With HSE06+D3, we obtain for 2H-molybdenum disulphide (temperature: 300) a highest principal lattice thermal conductivity at 300 K from the Peierls–Boltzmann equation with the HSE06 hybrid functional of 113.73 W/m-K, a mean phonon thermal conductivity κ$_{ph}$ at 300 K for isotopically pure material (Boltzmann transport, HSE06) of 96.11 W/m-K, a four-phonon scattering fraction for heat-carrying phonons at 300 K (BTE, HSE06) of 1.5 %, a phonon mean-free-path at a normalised accumulated thermal conductivity of 0.5 at 300 K (Peierls–Boltzmann equation, HSE06) of 161.8 nm, a HSE06 lattice thermal conductivity in the a direction at 300 K from the phonon BTE of 113.73 W/m-K and a b-axis lattice thermal conductivity at 300 K (HSE06, phonon BTE) of 113.73 W/m-K. Experimentally, it has a thermal conductivity of 52 W/(m K) (in the basal plane, 298 K, few-layer, laser-power-dependent Raman).

With r²SCAN, we obtain for NbSe4 (space group P4/mcc) a B$_0$ of 56 GPa.

Calculations on Pd2Al2GeSi (space group Pnma) with r²SCAN yield a ΔH$_f$ of -0.5 eV atom⁻¹.

Calculations on the (112) surface of Cr4C3N (space group Pmm2) (no spin) with r²SCAN yield an E$_{surf}$ of 3.5 J m-2.

With r²SCAN+rVV10, we obtain for SiTe$_2$O$_8$ (space group P2$_1$) a B$_0$ of 100 GPa.

With r²SCAN with the gap of HSE06, with independent particles, we obtain for VTiZnLiN$_4$ (space group Pc) (gap: HSE06) a layer thickness d (OD = 3, λ = 193 nm) of 58 nm, a refractive index n of the film at 193 nm of 2.25 and a film k at 193 nm of 1.79.

With r²SCAN, we obtain for PtAg (space group P-6m2) a B$_0$ of 181 GPa.

Calculations on Mg2TaCu3As4 (space group P-42m) with HSEsol yield a cell volume per atom of 20 Å³ per atom.